α-Al2O3 (R-3c), C on O's site next to interstitial H, net spin 1 μB at charge -2 and 0 μB at charge -3 | HSE06 (remark: one charge is never the lowest (negative U); the pair isn't bound at some charges; such values missed their lab check) | relaxation energy (charge -2, from the geometry of charge -3) 2.25 eV | Huang Rhys factor (charge -2, from the geometry of charge -3) 40 | effective phonon energy (charge -2, along the -2/-3 configuration coordinate) 51 meV | relaxation energy (charge -3, from the geometry of charge -2) 2.42 eV | Huang Rhys factor (charge -3, from the geometry of charge -2) 43 | effective phonon energy (charge -3, along the -2/-3 configuration coordinate) 51 meV
a-Ga-Zn-O (cation ratio Ga:Zn = 1:5), O atom (bonded to 4 Zn at 1.91 to 2.01 Å), quenched sample no. 5, free of defects | r2SCAN (remark: such values missed their lab check; a learned potential made the glass; the sign means little, as η is near 1) | quadrupole coupling C_Q of ¹⁷O -1.14 MHz | field-gradient asymmetry η 0.92
cubic yttria, nitrogen-vacancy pair (NO–VY), charge +2, C1 symmetry, local vibrational mode: the 3rd highest of 3 | PBEsol at r²SCAN's lattice (remark: its lab check passed, but had no case like this) | harmonic wavenumber 781 cm-1
bare (0001)-oriented β-Si3N4 surface, Al atom (in C4H10AlO; bonded to O and C, and to 3 N of the surface) of the adsorbed product of the step AlMe2(OiPr) → AlMe(OiPr)* + Me*, θ = 0.67 nm⁻² | r²SCAN ΔSCF on r²SCAN+rVV10 geometries (remark: not checked against measurements; the surface is metastable, as it has a lower form; the product may have lower forms) | core-level Al 2p3/2 binding-energy shift (relative to Al bonded to O and 2 C in gaseous AlMe2(OiPr)) 0.47 eV | initial-state part of the Al 2p3/2 shift (relative to Al bonded to O and 2 C in gaseous AlMe2(OiPr)) 2.03 eV | final-state (screening) part of the Al 2p3/2 shift (relative to Al bonded to O and 2 C in gaseous AlMe2(OiPr)) -1.56 eV
Mo(110), with half a layer of O in threefold hollows (2×1), O atom (in C13H17HfO; bonded to C and Hf, and to Mo of the surface) of reacted Hf(MeCp)2Me(OMe) (split into C13H17HfO (on Mo and O) and CH3 (on Mo)), coverage 0.55 per nm² | r²SCAN ΔSCF on r²SCAN+rVV10 geometries (remark: not checked against measurements; other products may be lower) | core-level O 1s binding-energy shift (relative to O bonded to C and Hf in gaseous Hf(MeCp)2Me(OMe), after adding the adsorbate-free surface's work function) 0.21 eV | initial-state part of the O 1s shift (relative to O bonded to C and Hf in gaseous Hf(MeCp)2Me(OMe), after adding the adsorbate-free surface's work function) 2.24 eV | final-state (screening) part of the O 1s shift (relative to O bonded to C and Hf in gaseous Hf(MeCp)2Me(OMe), after adding the adsorbate-free surface's work function) -2.03 eV
gallium phosphide, chromium substitutional on gallium (CrGa), q = -1, S = 4/2, without phonon–carrier scattering, n_def = 1×10²⁰ cm⁻³ | PBEsol (partly with r²SCAN force constants) + T-matrix and Boltzmann transport (remark: the same calculation in r2SCAN missed its lab check on dopants that give free carriers; leaves out scattering by the defect's spin or reorientation; rough, as its electronic state depends on the k-points; sensitive to a small gap between the defect's levels) | lattice thermal conductivity at 300 K (with only the defect's mass change) 88.1 W/(m K)
a-InGaZnO (In:Ga:Zn = 3:1:2), O atom (bonded to 2 In and 2 Zn; 3.49 Å from the defect) at interstitial H (charge +1; as a hydroxyl; nearest metals Zn at 2.3 Å, Zn at 2.5 Å, Zn at 2.8 Å, Ga at 3.1 Å and Zn at 3.1 Å) | LAK on r²SCAN geometries (remark: such values missed their lab check; a learned potential made the glass) | quadrupole coupling C_Q of ¹⁷O -1.83 MHz
thermal ALD process for Mo5Si3 with MoCl5 as the first precursor and SiH3CH3 as the second reactant on Si-terminated Mo5Si3(110), doses: 10 Pa for 2 s then 100 Pa for 10 s, with 5 s purges | a mean-field microkinetic model on r²SCAN+rVV10//rev-vdW-DF2 (worse than guessing on published processes) (remark: this model missed its lab check; some by-products' volatility is assumed; saturation is unsure, as dense layers rebuild the surface; no growth of Mo5Si3, with solid C favoured; that may be false, as this functional puts deposition too far uphill) | net Mo growth per cycle (100 °C) 0.00 atoms/nm² | net Si growth per cycle (100 °C) 0.00 atoms/nm² | net Mo growth per cycle (200 °C) 0.00 atoms/nm² | net Si growth per cycle (200 °C) 0.00 atoms/nm² | net Mo growth per cycle (300 °C) 0.00 atoms/nm² | net Si growth per cycle (300 °C) 0.00 atoms/nm²
Hf0.5Zr0.5O2 in space group Pca2₁ (No. 29), (011) thin film, in-plane biaxial strain -3%, one Hf16Zr16O64 quasirandom supercell, homogeneous ferroelectric switching with the path passing through the tetragonal polymorph | PBEsol (remark: not checked against measurements) | switching barrier 48.4 meV per formula unit | spontaneous polarization (half the charge switched along c) 59.8 μC/cm²
a-HfSiO4, reaction Hf-O + H2S → Hf-SH + H-O of one molecule with one Hf-O bond, representative scissile bond of 2.06 Å, attacked Hf center 6-fold coordinated by O, departing O 3-fold by Hf, angled 111° and 115° from that bond | PBE0-D3(BJ) on r²SCAN+rVV10 geometries (remark: barely checked against measurements; a learned potential made the glass; other bonds change too; probably about 0.2 eV too low, to judge by coupled cluster on molecules; the search is unsure in glasses with a metal; the attacked bond doesn't fully break) | transition-state energy (relative to the free gas and the empty glass) 1.42 eV | activation barrier (from the molecule's lowest state beside the bond) 0.70 eV
molybdenum mononitride (No. 62), interstitial fluorine (F(i)) diffusion, parallel to [010], where diffusion is fastest, HF and H2 partial pressures of 1 bar each, dilute-solution approximation, ignoring compound formation | PBEsol + harmonic transition-state theory on rescaled r²SCAN geometries and vibrations (remark: not checked against measurements; the defect's cell may have distorted, which slightly raises its energy; the small cell strains the saddle, raising its energy) | log10 of the permeability in atoms/(m s) (100 °C) -75.2 | log10 of the permeability in atoms/(m s) (400 °C) -34.1 | log10 of the permeability in atoms/(m s) (800 °C) -14.9
copper dialuminide (No. 140), lanthanum substitutional on copper (LaCu) | r2SCAN | magnetic moment of La 0 μB | relaxation volume 37.1 Å³ | shortest La-Cu distance 2.66 Å | shortest La-Al distance 2.82 Å
CCHCH2CHC adsorbed on Pt(111) | rev-vdW-DF2 | net Bader charge on the adsorbate -0.27 e | work function change on adsorption (one adsorbate per 1.29 nm²) -0.83 eV | highest harmonic wavenumber of the adsorbate 3031 cm-1
VSi2 (P6222), (10-11) surface, C40 structure, 16.7 Å slab, relaxed in the 1×1 cell, a corrugated cut whose sides interlock by 0.03 Å, with Si outermost on both sides, for the Si atom 1.00 Å below the outermost atom | r2SCAN (remark: r2SCAN probably overstates the clean faces' magnetism) | outward displacement from the bulk site 0.00 Å | lateral displacement from the bulk site 0.17 Å | Bader charge -0.49 e | shortest Si-V distance 2.441 Å
4H-SiC (P63mc), interstitial As, 4H polytype, neutral, 1 unpaired electron, 1e20 defects/cm³, 300 K, relaxation-time approximation | r²SCAN + T-matrix and Boltzmann transport (remark: this method missed its lab check; leaves out scattering by the defect's spin or reorientation) | phonon frequency (below which 50% of the heat is carried) 2.3 THz | phonon mean free path (below which 50% of the heat is carried) 1800 nm
a-In-Ga-O (cation ratio In:Ga = 2:1), metal with a share of the trapped electrons at interstitial H (charge -1; with two electrons trapped on metals) | r2SCAN (remark: such values missed their lab check, which had only other elements; a learned potential made the glass; some sites may ionize in a larger cell; some sites aren't minima in HSE06; some sites include a lasting rearrangement of the glass; most sites are probably less stable than at charge +1) | size of the quadrupole coupling C_Q of ¹¹⁵In (mean over 48 sites where that is In) 271 MHz | size of the quadrupole coupling C_Q of ¹¹⁵In (lowest of 48 sites where that is In) 59 MHz | size of the quadrupole coupling C_Q of ¹¹⁵In (highest of 48 sites where that is In) 470 MHz | scatter (1σ) of the size of the quadrupole coupling C_Q of ¹¹⁵In (over 48 sites where that is In) 97 MHz | size of the quadrupole coupling C_Q of ¹¹⁵In (mean over the 8 sites where it's bonded to 3 O) 315 MHz | size of the quadrupole coupling C_Q of ¹¹⁵In (mean over the 27 sites where it's bonded to 4 O) 274 MHz
dissociation of adsorbed Al(CH3CH(CH2)CH3)2Cl into adsorbed Al(CH3CH(CH2)CH3)2 and Cl on Al-terminated NiAl(100) | harmonic transition-state theory on r²SCAN+rVV10//rev-vdW-DF2 (remark: the same calculation in rev-vdW-DF2 missed its lab check on barriers) | log10 of the forward rate constant in s⁻¹ (200 °C) 9.8 | log10 of the forward rate constant in s⁻¹ (300 °C) 10.3 | log10 of the forward rate constant in s⁻¹ (400 °C) 10.7 | log10 of the backward rate constant in s⁻¹ (300 °C, per site at unit coverages) 8.1 | log10 of the reaction probability per collision from the gas (300 °C) 0.0
bulk LaCl3 crystal (P63/m), etch reaction LaCl3(s) + CF3COOH(g) → LaCl2(CF3COO)(g) + HCl(g) | rev-vdW-DF2//r²SCAN+rVV10 (remark: only r2SCAN+rVV10 has a lab check's verdict) | overall reaction energy per atom removed 2.92 eV
amorphous In-Ga-Zn oxide (In:Ga:Zn = 3:1:1), In atom (bonded to 5 O; 3.48 Å from the defect) at an O vacancy holding one H (charge +1; as H on metal; the missing O was bonded to 1 In and 2 Ga; nearest metals Ga at 1.9 Å, Ga at 2.2 Å, In at 2.8 Å, In at 3.4 Å and In at 3.5 Å) | LAK on r²SCAN geometries (remark: such values missed their lab check, which had only other elements; a learned potential made the glass) | quadrupole coupling C_Q of ¹¹⁵In 166 MHz
t-phase ZrO2 (P42/nmc) with 12.5% Tb (cation-site basis) and 3.12% compensating O vacancies (O-site basis), zero stress, one Zr28Tb4O62 special quasirandom structure (SQS) | HSE06 (remark: not checked against measurements; the tetragonal cell is distorted, and is tetragonal only on average) | shortest edge of the pseudocubic cell 5.133 Å | middle edge of the pseudocubic cell 5.134 Å | longest edge of the pseudocubic cell 5.162 Å
platinum silicide (No. 62), off-center Cl on the Pt site | r2SCAN (remark: not checked against measurements; the crystal distorts easily, so it may depend on the cell) | formation energy relative to that of Cl's most stable site (extreme Pt-rich limit, where a native defect costs no energy) 0.96 eV | formation energy relative to that of Cl's most stable site (chemical potentials midway between their two extremes) 0.40 eV
ordered Hf0.5Zr0.5O2 (No. 7), fluorine-lanthanum pair (FO–LaZr), polar orthorhombic phase, Hf and Zr in alternate (001) planes, charge -1, spin 1/2, on the O site with 1 Hf and 2 Zr at a mean 2.11 Å, about C1 symmetry, nucleus: Hf with 7 O at 2.06 to 2.23 Å, 3.38 Å from the atom with the most spin | HSE06 (remark: hardly checked against measurements for such a metal; this charge is never the stable one; the isotropic part lacks core polarization) | principal ¹⁷⁷Hf hyperfine value (smallest in size) 23.6 MHz | principal ¹⁷⁷Hf hyperfine value (middle in size) 25.9 MHz | principal ¹⁷⁷Hf hyperfine value (largest in size) 26.3 MHz
single Zn atom on freestanding 1H-MoTe2 monolayer with an Te divacancy formed by removing the top and bottom Te atoms of one column | RPBE on r²SCAN+rVV10 geometries (remark: not checked against measurements; the path didn't fully converge; may not be converged; a trap on the path costs more to leave; assumes that the spin changes freely; leaving the opening costs more) | barrier to pass through the sheet from where it lands 0.66 eV
Si(100)-(2×1), with one Cl on each dimer atom, etch step Cl(g) → Cl (on its neighbour Si), with the surface's Si-Si parted (the first reaction of Cl• near the C-Si back bond of (*Si)2CCl2; once the site has reacted with 1 Cl2; C in place of the reacting Si atom), 1.18 nm² cell | HSE06-D3(BJ)//r²SCAN+rVV10 (remark: this method missed its lab check on barriers; a lower path may exist; another bond may react more easily; includes the strain of a crowded layer; its electronic state is in doubt; semilocal DFT tends to lower or remove radicals' barriers; the etchant has already bound at the start; the path was followed in a higher electronic state; the saddle may be that of another motion; without the halogen atom's spin-orbit coupling) | transition-state energy (relative to the separated reactants) -0.14 eV